Simulation summary

When Cd on Ga's site in β-Ga2O3 (C2/m) (on the 4i site with 6 O neighbours at a mean 2.00 Å, with the pure elements as reservoirs) is calculated with r2SCAN with HSE06 band edges (remark: not checked against measurements), the formation energy for EF in the middle of the band gap is 3.67 eV and the lowest-formation-energy charge state at midgap is -1 e.